First-principles data

| Formula | Symmetry | Case | Method | Remark | Result |
|---|---|---|---|---|---|
| cubic molybdenum (Mo) | Im-3m, #229 | freestanding (111) thin film (t = 0.73 nm), 8-layer slab at 300 K, current in the [10-1] direction | PBEsol + non-self-consistent spin-orbit coupling on rescaled r²SCAN geometries | not checked against measurements | ballistic electrical conductance per unit transverse length 6.96 G₀/nm; area-normalized ballistic conductance 0.746 ×10¹⁵ S/m²; ratio of ballistic conductance per cross-sectional area to that of the bulk 0.610; ratio of electrical conductivity to that of the bulk for a common constant relaxation time 0.232 |
| hexagonal molybdenum phosphide (MoP) | P-6m2, #187 | freestanding (11-20) thin film (t = 1.13 nm), 7-layer slab at 300 K, current in the [0001] direction | r²SCAN | not checked against measurements; magnetic here, unlike the bulk, perhaps spuriously; functionals differ widely on its moments | ballistic electrical conductance per unit transverse length 6.76 G₀/nm; area-normalized ballistic conductance 0.462 ×10¹⁵ S/m²; ratio of ballistic conductance per cross-sectional area to that of the bulk 0.630; ratio of electrical conductivity to that of the bulk for a common constant relaxation time 0.364; relative contribution of the majority spin channel to the total ballistic conductance 57 % |
| cubic platinum (Pt) | Fm-3m, #225 | freestanding (100) thin film (t = 1.76 nm), 9-layer slab at 300 K, current in the [001] direction | PBEsol + non-self-consistent spin-orbit coupling | not checked against measurements | ballistic conductance per unit width for a Fermi level shift of -0.2 eV 31.3 G₀/nm; ballistic conductance per unit width for a Fermi level shift of -0.1 eV 31.9 G₀/nm; ballistic conductance per unit width for a Fermi level shift of +0.1 eV 26.9 G₀/nm; ballistic conductance per unit width for a Fermi level shift of +0.2 eV 24.7 G₀/nm |
| cubic cobalt disilicide (CoSi₂) | Fm-3m, #225 | freestanding (100) thin film (t = 1.24 nm), 9 atomic layers thick, Si-terminated top and bottom, top side covered with 7.1 ordered N adatoms per nm², current in the [001] direction at 300 K | r²SCAN | not checked against measurements | ballistic electrical conductance per unit transverse length 9.42 G₀/nm; area-normalized ballistic conductance 0.589 ×10¹⁵ S/m²; ratio of ballistic conductance per cross-sectional area to that of the bulk 0.743; ratio of electrical conductivity to that of the bulk for a common constant relaxation time 0.614; G_bal/G_bal,clean along the same crystal direction 0.644 |
| cubic gold (Au) | Fm-3m, #225 | freestanding (110) thin film (t = 0.44 nm), 3-layer slab at 300 K, current in the [1-10] direction | PBEsol on rescaled r²SCAN geometries | not checked against measurements | ballistic conductance per unit width for a Fermi level shift of -0.2 eV 5.58 G₀/nm; ballistic conductance per unit width for a Fermi level shift of -0.1 eV 5.68 G₀/nm; ballistic conductance per unit width for a Fermi level shift of +0.1 eV 5.86 G₀/nm; ballistic conductance per unit width for a Fermi level shift of +0.2 eV 5.95 G₀/nm |
| hexagonal ruthenium (Ru) | P6₃/mmc, #194 | freestanding (11-20) thin film (t = 0.27 nm), 2-layer slab at 300 K, current in the [1-100] direction | r²SCAN | not checked against measurements; magnetic here, unlike the bulk, perhaps spuriously; functionals differ widely on its moments | ballistic conductance per unit width for a Fermi level shift of -0.2 eV 3.48 G₀/nm; ballistic conductance per unit width for a Fermi level shift of -0.1 eV 3.52 G₀/nm; ballistic conductance per unit width for a Fermi level shift of +0.1 eV 3.94 G₀/nm; ballistic conductance per unit width for a Fermi level shift of +0.2 eV 4.66 G₀/nm |
| tetragonal copper dialuminide (CuAl₂) | I4/mcm, #140 | freestanding (110) thin film (t = 2.26 nm), 21 atomic planes thick, aluminum outermost on each side, initially 1.35 Å from the aluminum plane beneath, conduction along [1-1-1] at 300 K | r²SCAN | not checked against measurements | ballistic conductance per unit width for a Fermi level shift of -0.2 eV 21.8 G₀/nm; ballistic conductance per unit width for a Fermi level shift of -0.1 eV 21.6 G₀/nm; ballistic conductance per unit width for a Fermi level shift of +0.1 eV 22.1 G₀/nm; ballistic conductance per unit width for a Fermi level shift of +0.2 eV 21.3 G₀/nm |
| cubic tungsten (W) | Im-3m, #229 | freestanding (110) thin film (t = 0.45 nm), 2-layer slab at 300 K, current in the [001] direction | RPBE on rescaled r²SCAN geometries | not checked against measurements | ballistic electrical conductance per unit transverse length 8.94 G₀/nm; area-normalized ballistic conductance 1.53 ×10¹⁵ S/m²; ratio of ballistic conductance per cross-sectional area to that of the bulk 1.70; ratio of electrical conductivity to that of the bulk for a common constant relaxation time 1.19 |
| cubic rhodium (Rh) | Fm-3m, #225 | freestanding (111) thin film (t = 1.1 nm), slab of 5 atomic layers, ordered N adlayer (8 atoms/nm²) on the top surface, 300 K, transport along [1-21] | RPBE on rescaled r²SCAN geometries | not checked against measurements; functionals differ widely on its moments | ballistic electrical conductance per unit transverse length 21.8 G₀/nm; area-normalized ballistic conductance 1.52 ×10¹⁵ S/m²; ratio of ballistic conductance per cross-sectional area to that of the bulk 0.673; ratio of electrical conductivity to that of the bulk for a common constant relaxation time 0.460; G_bal/G_bal,clean along the same crystal direction 0.856 |
| PtSi | Pnma | free-standing 0.84 nm thick (100) film, 12 atomic layers, both faces Si-terminated and cut 0.96 Å above the next Pt layer, 300 K, current along [001] | r²SCAN | not checked against measurements | ballistic conductance per unit width for a Fermi level shift of -0.2 eV 3.89 G₀/nm; ballistic conductance per unit width for a Fermi level shift of -0.1 eV 3.90 G₀/nm; ballistic conductance per unit width for a Fermi level shift of +0.1 eV 3.74 G₀/nm; ballistic conductance per unit width for a Fermi level shift of +0.2 eV 4.73 G₀/nm |
| cubic aluminum (Al) | Fm-3m, #225 | freestanding (111) thin film (t = 5.07 nm), 22-layer slab at 300 K, current in the [10-1] direction | PBEsol on rescaled r²SCAN geometries | not checked against measurements | ballistic electrical conductance per unit transverse length 78.9 G₀/nm; area-normalized ballistic conductance 1.20 ×10¹⁵ S/m²; ratio of ballistic conductance per cross-sectional area to that of the bulk 0.823; ratio of electrical conductivity to that of the bulk for a common constant relaxation time 0.679 |
| cubic nickel monoaluminide (NiAl) | Pm-3m, #221 | freestanding (100) thin film (t = 1.29 nm), 9 atomic layers thick, Al-terminated top and bottom, top side covered with 6.1 ordered N adatoms per nm², current in the [011] direction at 300 K | RPBE on rescaled r²SCAN geometries | not checked against measurements | ballistic conductance per unit width for a Fermi level shift of -0.2 eV 14.1 G₀/nm; ballistic conductance per unit width for a Fermi level shift of -0.1 eV 14.0 G₀/nm; ballistic conductance per unit width for a Fermi level shift of +0.1 eV 15.0 G₀/nm; ballistic conductance per unit width for a Fermi level shift of +0.2 eV 14.8 G₀/nm |
| NiSi | Pnma | free-standing 0.77 nm thick (100) film, 12 atomic layers, both faces Si-terminated and cut 0.87 Å above the next Ni layer, 300 K, current along [010] | r²SCAN | not checked against measurements | ballistic electrical conductance per unit transverse length 6.48 G₀/nm; area-normalized ballistic conductance 0.654 ×10¹⁵ S/m²; ratio of ballistic conductance per cross-sectional area to that of the bulk 1.15; ratio of electrical conductivity to that of the bulk for a common constant relaxation time 0.781 |
| Al3Sc | Pm-3m | free-standing 3.07 nm thick (111) film, 13 atomic layers, 300 K, current along [10-1] | r²SCAN | not checked against measurements | ballistic conductance per unit width for a Fermi level shift of -0.2 eV 17.5 G₀/nm; ballistic conductance per unit width for a Fermi level shift of -0.1 eV 15.6 G₀/nm; ballistic conductance per unit width for a Fermi level shift of +0.1 eV 15.2 G₀/nm; ballistic conductance per unit width for a Fermi level shift of +0.2 eV 15.4 G₀/nm |
| cubic iridium (Ir) | Fm-3m, #225 | freestanding (111) thin film (t = 0.89 nm), 4-layer slab at 300 K, current in the [1-21] direction | PBEsol + non-self-consistent spin-orbit coupling on rescaled r²SCAN geometries | not checked against measurements | ballistic electrical conductance per unit transverse length 17.1 G₀/nm; area-normalized ballistic conductance 1.49 ×10¹⁵ S/m²; ratio of ballistic conductance per cross-sectional area to that of the bulk 0.778; ratio of electrical conductivity to that of the bulk for a common constant relaxation time 0.602 |
| cubic AlIr | Pm-3m, #221 | freestanding (111) thin film (t = 3.03 nm), 35 atomic planes, both outermost planes Al, [1-21] transport at 300 K | PBEsol + non-self-consistent spin-orbit coupling on rescaled r²SCAN geometries | not checked against measurements | ballistic conductance per unit width for a Fermi level shift of -0.2 eV 12.3 G₀/nm; ballistic conductance per unit width for a Fermi level shift of -0.1 eV 12.0 G₀/nm; ballistic conductance per unit width for a Fermi level shift of +0.1 eV 11.4 G₀/nm; ballistic conductance per unit width for a Fermi level shift of +0.2 eV 12.0 G₀/nm |
| TiSi2 | Fddd | free-standing 0.5 nm thick (111) film, with a the shortest axis and c the longest, 8 atomic layers, both faces Si-terminated and cut 0.28 Å above the next Si layer, 300 K, current along [10-1] | PBEsol on rescaled r²SCAN geometries | not checked against measurements; partly reconstructed from the ideal cut | ballistic electrical conductance per unit transverse length 3.26 G₀/nm; area-normalized ballistic conductance 0.512 ×10¹⁵ S/m²; ratio of ballistic conductance per cross-sectional area to that of the bulk 0.874; ratio of electrical conductivity to that of the bulk for a common constant relaxation time 0.532 |
| hexagonal palladium silicide (Pd₂Si) | P-62m, #189 | freestanding (0001) thin film (t = 0.9 nm), film of 5 atomic layers at 300 K, two Pd/Si surface layers, each 1.75 Å from the adjacent Pd/Si layer as cleaved, current flow parallel to [11-20] | RPBE on rescaled r²SCAN geometries | not checked against measurements | ballistic electrical conductance per unit transverse length 3.69 G₀/nm; area-normalized ballistic conductance 0.315 ×10¹⁵ S/m²; ratio of ballistic conductance per cross-sectional area to that of the bulk 0.879; ratio of electrical conductivity to that of the bulk for a common constant relaxation time 0.843 |
| Ta | Im-3m | free-standing 2.98 nm thick (100) film, 18 atomic layers, 300 K, current along [001] | PBEsol on rescaled r²SCAN geometries | not checked against measurements | ballistic electrical conductance per unit transverse length 52.8 G₀/nm; area-normalized ballistic conductance 1.38 ×10¹⁵ S/m²; ratio of ballistic conductance per cross-sectional area to that of the bulk 0.749; ratio of electrical conductivity to that of the bulk for a common constant relaxation time 0.646 |
| cubic rhodium aluminide (RhAl) | Pm-3m, #221 | freestanding (100) thin film (t = 1.04 nm), 7 atomic planes, both outermost planes Al, [011] transport at 300 K | RPBE on rescaled r²SCAN geometries | not checked against measurements; the relaxation wasn't fully converged; functionals differ widely on its moments | ballistic electrical conductance per unit transverse length 9.95 G₀/nm; area-normalized ballistic conductance 0.730 ×10¹⁵ S/m²; ratio of ballistic conductance per cross-sectional area to that of the bulk 1.74; ratio of electrical conductivity to that of the bulk for a common constant relaxation time 1.06; relative contribution of the majority spin channel to the total ballistic conductance 66 % |
| cubic cobalt (Co) | Fm-3m, #225 | freestanding (111) thin film (t = 1.4 nm), 7-layer slab at 300 K, current in the [10-1] direction | r²SCAN on rescaled PBEsol geometries | not checked against measurements | ballistic electrical conductance per unit transverse length 21.1 G₀/nm; area-normalized ballistic conductance 1.15 ×10¹⁵ S/m²; ratio of ballistic conductance per cross-sectional area to that of the bulk 0.885; ratio of electrical conductivity to that of the bulk for a common constant relaxation time 0.864; relative contribution of the majority spin channel to the total ballistic conductance 50 % |
| Cu | Fm-3m | free-standing 1.86 nm thick (111) film, 9 atomic layers, 300 K, current along [1-21] | RPBE on rescaled r²SCAN geometries | not checked against measurements | ballistic electrical conductance per unit transverse length 25.9 G₀/nm; area-normalized ballistic conductance 1.05 ×10¹⁵ S/m²; ratio of ballistic conductance per cross-sectional area to that of the bulk 0.979; ratio of electrical conductivity to that of the bulk for a common constant relaxation time 0.954 |
| WSi2 | I4/mmm | free-standing 1.14 nm thick (110) film, 5 atomic layers, 300 K, current along [1-1-1] | r²SCAN | not checked against measurements | ballistic conductance per unit width for a Fermi level shift of -0.2 eV 7.99 G₀/nm; ballistic conductance per unit width for a Fermi level shift of -0.1 eV 7.23 G₀/nm; ballistic conductance per unit width for a Fermi level shift of +0.1 eV 5.28 G₀/nm; ballistic conductance per unit width for a Fermi level shift of +0.2 eV 5.11 G₀/nm |
| hexagonal tungsten carbide (WC) | P-6m2, #187 | freestanding (10-10) thin film (t = 1.77 nm), [0001] transport at 300 K, 14 atomic planes, top and bottom surfaces differ, upper one terminated by C | r²SCAN | not checked against measurements; magnetic here, unlike the bulk, perhaps spuriously; functionals differ widely on its moments; another spin state competes | ballistic electrical conductance per unit transverse length 10.2 G₀/nm; area-normalized ballistic conductance 0.445 ×10¹⁵ S/m²; ratio of ballistic conductance per cross-sectional area to that of the bulk 2.01; ratio of electrical conductivity to that of the bulk for a common constant relaxation time 1.60; relative contribution of the majority spin channel to the total ballistic conductance 48 % |
| cubic cobalt monosilicide (CoSi) | P2₁3, #198 | freestanding (100) thin film (t = 1.1 nm), thickness: 20 atomic layers, termination on both faces: Co/Si cut 0.87 Å above the next Co/Si layer, temperature: 300 K, current direction: more conductive in-plane <100> | RPBE on rescaled r²SCAN geometries | not checked against measurements; functionals differ widely on its moments | ballistic electrical conductance per unit transverse length 4.17 G₀/nm; area-normalized ballistic conductance 0.290 ×10¹⁵ S/m²; ratio of ballistic conductance per cross-sectional area to that of the bulk 3.85; ratio of electrical conductivity to that of the bulk for a common constant relaxation time 3.38; relative contribution of the majority spin channel to the total ballistic conductance 61 % |
| cubic AlMo₃ | Pm-3n, #223 | freestanding (100) thin film (t = 0.43 nm), 3 atomic planes, top and bottom surfaces both Al/Mo-terminated, 300 K, in-plane transport along the more conductive <100> direction | r²SCAN | not checked against measurements; magnetic here, unlike the bulk, perhaps spuriously; functionals differ widely on its moments | ballistic conductance per unit width for a Fermi level shift of -0.2 eV 4.98 G₀/nm; ballistic conductance per unit width for a Fermi level shift of -0.1 eV 4.90 G₀/nm; ballistic conductance per unit width for a Fermi level shift of +0.1 eV 4.00 G₀/nm; ballistic conductance per unit width for a Fermi level shift of +0.2 eV 3.96 G₀/nm |
| tetragonal tantalum phosphide (TaP) | I4₁md, #109 | freestanding (112) thin film (t = 0.65 nm), [1-10] transport at 300 K, 6 atomic planes, top and bottom surfaces differ, upper one terminated by Ta | PBEsol + non-self-consistent spin-orbit coupling on rescaled r²SCAN geometries | not checked against measurements; functionals differ widely on its moments | ballistic conductance per unit width for a Fermi level shift of -0.2 eV 2.92 G₀/nm; ballistic conductance per unit width for a Fermi level shift of -0.1 eV 3.63 G₀/nm; ballistic conductance per unit width for a Fermi level shift of +0.1 eV 2.86 G₀/nm; ballistic conductance per unit width for a Fermi level shift of +0.2 eV 3.09 G₀/nm |
| ZrN | Fm-3m | free-standing 0.69 nm thick (100) film, 3 atomic layers, 300 K, current along [011] | r²SCAN | not checked against measurements | ballistic conductance per unit width for a Fermi level shift of -0.2 eV 7.46 G₀/nm; ballistic conductance per unit width for a Fermi level shift of -0.1 eV 8.18 G₀/nm; ballistic conductance per unit width for a Fermi level shift of +0.1 eV 8.78 G₀/nm; ballistic conductance per unit width for a Fermi level shift of +0.2 eV 8.80 G₀/nm |
| tetragonal titanium trialuminide (Al₃Ti) | I4/mmm, #139 | freestanding (001) thin film (t = 1.93 nm), D022 structure, 9 atomic layers, both faces Al-terminated, 300 K, current along [110] | PBEsol on rescaled r²SCAN geometries | not checked against measurements | ballistic conductance per unit width for a Fermi level shift of -0.2 eV 9.51 G₀/nm; ballistic conductance per unit width for a Fermi level shift of -0.1 eV 8.86 G₀/nm; ballistic conductance per unit width for a Fermi level shift of +0.1 eV 8.18 G₀/nm; ballistic conductance per unit width for a Fermi level shift of +0.2 eV 8.79 G₀/nm |
| cubic ruthenium aluminide (RuAl) | Pm-3m, #221 | freestanding (100) thin film (t = 1.04 nm), 7 atomic layers thick, Al-terminated top and bottom, top side covered with 5.6 ordered F adatoms per nm², current in the [011] direction at 300 K | RPBE on rescaled r²SCAN geometries | not checked against measurements | ballistic electrical conductance per unit transverse length 11.7 G₀/nm; area-normalized ballistic conductance 0.857 ×10¹⁵ S/m²; ratio of ballistic conductance per cross-sectional area to that of the bulk 0.645; ratio of electrical conductivity to that of the bulk for a common constant relaxation time 0.585; G_bal/G_bal,clean along the same crystal direction 1.19 |
| CoAl | Pm-3m | free-standing 1.84 nm thick (100) film, 13 atomic layers, both faces Al-terminated, 300 K, current along [010] | r²SCAN on rescaled PBEsol geometries | not checked against measurements | ballistic conductance per unit width for a Fermi level shift of -0.2 eV 12.5 G₀/nm; ballistic conductance per unit width for a Fermi level shift of -0.1 eV 12.4 G₀/nm; ballistic conductance per unit width for a Fermi level shift of +0.1 eV 11.8 G₀/nm; ballistic conductance per unit width for a Fermi level shift of +0.2 eV 13.8 G₀/nm |
| TiSi | Pnma | free-standing 0.73 nm thick (010) film, 4 atomic layers, 300 K, current along [100] | PBEsol on rescaled r²SCAN geometries | not checked against measurements | ballistic electrical conductance per unit transverse length 2.30 G₀/nm; area-normalized ballistic conductance 0.247 ×10¹⁵ S/m²; ratio of ballistic conductance per cross-sectional area to that of the bulk 0.974; ratio of electrical conductivity to that of the bulk for a common constant relaxation time 0.547 |